Calculated properties

crystal	space group	functional	energy of mixing from SnS2 and HfS2 in the Fd-3m structure [meV/atom]
rhombohedral Hf₃SnS₈	R-3m	PET-MAD-S 1.6 (machine-learned potential)	23.99